Computed values

Within r2SCAN, Be2CuAlS4 (beryllium copper aluminum sulfide) [I-42m] (remark: doubtful) is found to have an orientationally averaged effective hole mass (harmonic average) of 0.839 m_e.

Within rev-vdW-DF2, KRb2Ag3Sb2 (potassium rubidium silver antimonide) [R-3m] is found to have an orientationally averaged effective hole mass (harmonic average) of 0.717 m_e and a mixing energy relative to K3Ag3Sb2 and Rb3Ag3Sb2 in the R-3m structure of 19.34 meV per atom.